Task: estimate the r2SCAN+rVV10 result for Cs3BaSrAu4Bi (R3m).
Answer: mass density 7.77 g/cm³, formation energy with respect to competing phases 114 meV atom⁻¹, E_coh 2.99 eV atom⁻¹ and Fermi-level density of states 0.00 per eV per atom

Q: What does r²SCAN give for Mn3SnB (Pm-3m)?
A: The max. atomic moment is 3.22 μ_B, the magnetization is 1.65 T, the magnitude of the spin polarisation of the Fermi-level density of states is 24 % and the energy of the lowest non-ferromagnetic order relative to the ferromagnetic state is 71 meV per magnetic atom.